Simulation summary

crystal  symmetry  theory  mean O 1s BE (HSE06 with a core hole) [eV]
Ti2Sn3O10  Cmm2  HSE06, with a core hole and no reference  526.90
tristrontium aluminate  I4/mmm  HSE06, with a core hole and no reference  527.40
GaNb3O9  Pmc21  HSE06, with a core hole and no reference  526.50